First-principles data

formula, symmetry, method, result
Sc₅TlGa₂, "I4/mcm, tetragonal", r²SCAN, theoretical electronic band gap 0.00 eV
AgAu₅(201̄) surface, "Cm, monoclinic", r²SCAN, ΔE_H* (r2SCAN) 0.00 eV; E_ads of OOH (r2SCAN) 4.131 eV; r²SCAN adsorption energy difference ΔE_H − ΔE_OOH -4.13 eV